Simulation summary

formula & symmetry & case & method & computed E_g [eV] \\
\hline
trigonal TaNbS4 (tantalum niobium sulfide) & P-3m1 & 1 + 1 superlattice & rVV10 & 0.00 \\